Simulation summary

AlN, layered hexagonal, buckling suppressed by constraint, cation-site dopants Mg (8.33%) and Hf (8.33%) (on a wurtzite-phase (0001) template at -1% epitaxial strain, single quasirandom Al40Mg4Hf4N48 supercell) was studied in DFT (PBEsol) (remark: not checked against measurements), where its lattice constant a equals 3.148 Å and its lattice constant c equals 4.518 Å.

A freestanding (110) thin film (t = 3.11 nm) of copper dialuminide (CuAl2) (space group I4/mcm, tetragonal) ([1-1-1] transport at 300 K, 29-atomic-layer slab with two Al-terminated surfaces, each cleaved 1.35 Å above the underlying Al layer, top side carrying an ordered H adlayer of 4.9 × 10¹⁴ atoms/cm²) was studied in PBEsol on rescaled r2SCAN geometries (remark: not checked against measurements), where its ballistic conductance per width equals 27.7 G₀/nm, its ballistic conductance per cross-sectional area equals 0.689 ×10¹⁵ S/m², its ratio to the bulk's ballistic conductance per area equals 0.701, its ratio to the bulk's conductivity (at the same constant relaxation time) equals 0.528 and its ratio to the clean film's ballistic conductance (along the same crystal direction) equals 0.842.

the surface reaction N2H4* → NH2NH* + H* over Ir(111) in the presence of 3.1 adsorbed acac groups per nm² (1.61 nm² cell, acac: acetylacetonate) was studied in harmonic transition-state theory on optB88-vdW//rev-vdW-DF2 (remark: the same calculation in rev-vdW-DF2 missed its lab check on clean surfaces' barriers; the layer rearranges into a lower form than its reference; the layer rearranges into a higher form than its reference, and a lower one may exist; the layer has a lower arrangement that the search missed; the barrier may be too high, as the path starts above the reactants' lowest state; the search may have missed a lower arrangement of the layer), where its log10 of the backward rate constant in s⁻¹ (300 °C, per site at unit coverages) equals 7.9.

Within HSE06 hybrid DFT, a Ti_Hf-Ca_Hf pair in baddeleyite-type hafnium(IV) oxide (charge -1, spin 1/2, about C1 symmetry, nucleus: O with 1 Ti at 1.87 Å, 1 Hf at 2.12 Å and 1 Ca at 2.53 Å, 2.16 Å from the atom with the most spin) (remark: this charge is never the stable one) is found to have an isotropic ¹⁷O hyperfine coupling a of -51.1 MHz, an axial ¹⁷O hyperfine coupling b (A∥ = a + 2b) of -64.4 MHz, a quadrupole coupling eQVzz/h of ¹⁷O of -6.18 MHz, a field-gradient asymmetry η of 0.55, a net spin on the atom (in its Voronoi cell) of 0.402 electrons and a net s spin on the atom (in its PAW sphere) of 0.009 electrons.

Zn migration by the vacancy mechanism in NbSi2 (space group P6222) (on Si's site, paired with a vacancy of Si) was studied in RPBE on r2SCAN geometries (remark: the same calculation in r2SCAN missed its lab check), where its activation energy of diffusion at a fixed vacancy concentration equals 0.76 eV.

Within r2SCAN + one-dimensional multiphonon theory with HSE06 coupling, a H_i-C_Si pair in alpha-quartz silicon(IV) oxide (space group P3221, trigonal) (spin state with total moment 0 μB for defect charge +1 and 1 μB for defect charge 0, metastable form of the defect at charge +1) (remark: it has rearranged away from the named sites; one charge is never the lowest (negative U); one vibration describes it poorly; such values missed their lab check badly, and real capture can be far faster) is found to have a direct multiphonon capture cross-section at 300 K (hole capture at charge 0) of 1.1e-18 cm².

An Al atom (bonded to 4 O at 1.77 to 2.01 Å and 1 N at 2.01 Å; bonded to the added N; 0.1 Å into the amorphous InGa3Zn2O8 from the interface) at N on O's site with added H (charge 0; 1.0 Å into the amorphous InGa3Zn2O8 from the interface) in a stack of non-crystalline Al2O3 layer over a non-crystalline InGa3Zn2O8 underlayer was studied in PBEsol ΔSCF on HSE06 geometries (remark: atoms' shifts narrowly missed their lab check; one small model of the interface; the frozen core made Al's shifts 12% off in test molecules), where its core-level Al 2p binding-energy shift (relative to the same atom without the defect) equals -0.09 eV, its initial-state part of the Al 2p shift (relative to the same atom without the defect) equals -0.01 eV and its final-state (screening) part of the Al 2p shift (relative to the same atom without the defect) equals -0.08 eV.

Within B2GP-PLYP-D3(BJ)//ωB97X-D3(BJ), the gas-phase dissociation TaCl4(Me-amd) → TaCl3(Me-amd) + Cl (Me-amd: N,N'-dimethylacetamidinato) (remark: not checked against measurements) is found to have a bond dissociation energy at 0 K of 4.01 eV.

a V_As–2H complex near the Al2O3/cation-terminated In0.5Ga0.5As(001) interface (2.0 Å into In0.5Ga0.5As from interface 1 (cation-terminated top (001) face of In0.5Ga0.5As, in contact with Al2O3)) was studied in TASK (remark: one site in one model; a metastable level in HSE06; includes a wider rearrangement of the stack; the same calculation in HSE06 missed its lab check), where its transition level above valence band of In0.5Ga0.5As (+1/0) equals 0.57 eV and its transition level above valence band of In0.5Ga0.5As (0/-1) equals 0.41 eV.

diamond (Fd-3m) with As on 1.56% of the C sites (2.8×10²¹ cm⁻³) (periodic array of neutral dopants, at the undoped r2SCAN lattice, no spin-orbit coupling) was studied in LAK on r2SCAN geometries (remark: not checked against measurements; the Fermi level is uncertain), where its Fermi level above the conduction band edge equals 0.393 eV.

Within r2SCAN meta-GGA, an In atom (bonded to 4 O; 3.66 Å from the defect) at an O vacancy with one H 2.5 Å away (charge -1; as H on metal; the missing O was bonded to 1 In and 3 Zn; the metals nearest to the vacant site are Zn at 1.5 Å, Zn at 1.7 Å, In at 2.1 Å, Zn at 2.1 Å and Zn at 3.1 Å) in a-InZnO (In:Zn = 1:3) (remark: not checked against measurements; a learned potential made the glass; it may ionize in a larger cell; metals trap two of the electrons, and in HSE06 such forms are almost never as stable as charge +1; without the cell's charged background, about 0.2 eV higher per unit of positive charge; with the core hole its sign may differ) is found to have an initial-state In 1s binding-energy shift (relative to its element's mean in the defect-free film) of 0.30 eV and an initial-state In 1s binding-energy shift (relative to the same atom without the defect) of 0.09 eV.

[Ag(C2H7NO)2]⁺(aq) (distorted T-shaped, singlet, ligand bound by 1 alcohol OH and 2 amine N, protonated at alcohol O and coordinated alcohol O; ligand, in any protonation state: ethanolamine) was studied in B3LYP-D4/C-PCM with no outer waters, where its highest harmonic wavenumber equals 3776 cm-1.

The ligand transfer F* + SiFCl3 → Cl* + SiF2Cl2, which hands Cl to a top La atom (originally bonded to 9 F) on LaF3(0001) (lateral cell area of 1.33 nm²) was studied in r2SCAN+rVV10 (remark: this method missed its lab check on barriers; a lower path may exist; other bonds change too), where its activation barrier (from the adsorbed state) equals 0.44 eV, its transition-state energy (relative to the separated reactants) equals -0.34 eV and its reverse barrier (from the adsorbed products) equals 0.84 eV.

Within HSE06 on r2SCAN geometries, an O atom (bonded to 2 In and 2 Ga at 1.89 to 2.31 Å) in amorphous In-Ga oxide (In:Ga = 2:1) (defect-free, quenched sample 6) (remark: such values missed their lab check; a learned potential made the glass) is found to have a quadrupole coupling C_Q of ¹⁷O of 2.49 MHz.

Zn replacing Hf near the interface of an amorphous HfO2 layer on amorphous InGa3Zn2O8 (a-HfO2, 5.6 Å from interface 2, 7-fold O-coordinated site, E_F = VBM of a-InGa3Zn2O8, μ referenced to hcp Zn and hcp Hf) was studied in r2SCAN meta-GGA (remark: one site in one model; includes a wider rearrangement of the stack; not converged with the cell's size; not checked against measurements), where its formation energy (charge 0) equals 9.20 eV and its formation energy (charge -1) equals 9.63 eV.

a normal near-interfacial Ge-Ge bond in a nitrided-GeO2-on-Ge structure ((001) orientation) (1.1 Å into the Ge from interface 2, total charge 0, reaction: among the atoms of Ge-Ge + NH3, a step that breaks Ge-N, Ge-Ge and N-H and forms Ge-H, Ge-H, Ge-O and Ge-N) was studied in RPBE (remark: one path at one site in one model; an end point may not be fully relaxed; not checked against measurements), where its energy of the final state relative to the neutral site alone and NH3 in the gas equals 2.17 eV.

Within rev-vdW-DF2, an ordered monolayer of the phosphonic acid C7H9O3P (R-PO(OH)2 → RPO3H* + H*, R = benzyl, H* on a surface anion) on pristine (001) facet of monoclinic-phase WO3 (coverage 3.69 molecules nm⁻², 2 per surface cell) (remark: this kind of calculation missed its lab check; such tilts were far too large; protons moved, so the layer isn't quite the equation's product) is found to have a mean tilt of the tails from the surface normal of 28 degrees.

An O atom (bonded to 2 Ga and 2 Zn; 3.18 Å from the defect) at an O vacancy (charge +2; the missing O was bonded to 1 Ga and 2 Zn; nearest metals Zn at 1.8 Å, Zn at 1.8 Å, Ga at 2.9 Å, Zn at 3.1 Å and Zn at 3.5 Å) in amorphous Ga-Zn oxide (Ga:Zn = 1:5) was studied in r2SCAN meta-GGA (remark: not checked against measurements; a learned potential made the glass; without the cell's charged background, about 0.2 eV higher per unit of positive charge; with the core hole its sign may differ), where its initial-state O 1s binding-energy shift (relative to its element's mean in the defect-free film) equals 0.44 eV and its initial-state O 1s binding-energy shift (relative to the same atom without the defect) equals -0.48 eV.

Within HSE06 on r2SCAN geometries, an O atom (bonded to 2 Ga and 1 Zn; 3.05 Å from the defect) at an O vacancy holding one H (charge -1; as H on metal; the missing O was bonded to 1 In, 2 Ga and 1 Zn; nearest metals Zn at 2.1 Å, In at 2.2 Å, Ga at 2.2 Å, Ga at 2.8 Å and Zn at 3.1 Å) in amorphous In-Ga-Zn oxide (In:Ga:Zn = 1:4:1) (remark: such values missed their lab check; a learned potential made the glass; it may ionize in a larger cell; metals trap two of the electrons, and in HSE06 such forms are almost never as stable as charge +1) is found to have a quadrupole coupling C_Q of ¹⁷O of 5.62 MHz.

gaseous YCl2(OiPr) (name: dichloro(isopropoxo)yttrium) was studied in binary-encounter-Bethe (BEB) theory on G0W0 levels//ωB97X-D3(BJ) (remark: not checked against measurements), where its total electron-impact ionization cross section at 12 eV equals 0.492 Å², its total electron-impact ionization cross section at 15 eV equals 3.29 Å², its total electron-impact ionization cross section at 20 eV equals 8.35 Å², its total electron-impact ionization cross section at 30 eV equals 15.1 Å², its total electron-impact ionization cross section at 50 eV equals 20.6 Å² and its total electron-impact ionization cross section at 70 eV equals 21.7 Å².

SiClCH3(ads) → CH3(ads) + SiCl(ads) on HfSi(210) (Si termination, cell axes b < c < a) was studied in rev-vdW-DF2 (remark: not checked against measurements), where its reaction energy (each species adsorbed separately) equals 0.76 eV.

Within r2SCAN meta-GGA, gold impurity atoms dissolved in iridium monosilicide (IrSi) (space group Pnma, orthorhombic) (element-rich limits at μ_i = μ_i(pure element) or where a vacancy formation energy reaches zero, other compounds neglected) (remark: not checked against measurements) is found to have an equilibrium activation energy of diffusion as an interstitial, from its most stable site (Ir-rich) of 3.18 eV and an equilibrium activation energy of diffusion as an interstitial, from its most stable site (Si-rich) of 4.64 eV.

Within rev-vdW-DF2//r2SCAN+rVV10, the etch step (*Si)3Si(CH3) + H2O(g) → (*Si)2Si(CH3)(OH) + *SiH (H2O breaking the Si-Si back bond) on Si(111) with a single hydrogen atom chemisorbed on each first-layer silicon atom (periodic slab with a lateral area of 1.15 nm²) (remark: r2SCAN+rVV10 missed its lab check on barriers) is found to have an activation barrier (from the adsorbed state) of 2.02 eV, a transition-state energy (relative to the separated reactants) of 1.90 eV and a reverse barrier of 1.59 eV.

Within optB88-vdW//rev-vdW-DF2, the elementary step SiH3CH3(ads) → SiH2CH3(ads) + H(ads) on CO-precovered (5.7 nm⁻²) δ-Ni2Si(100) with Ni termination, indexed in the b < a < c setting (simulation cell of 1.05 nm² in the surface plane) (remark: not checked against measurements; the layer rearranges into a higher form than its reference, and a lower one may exist) is found to have a reaction energy (each species adsorbed separately) of 0.07 eV.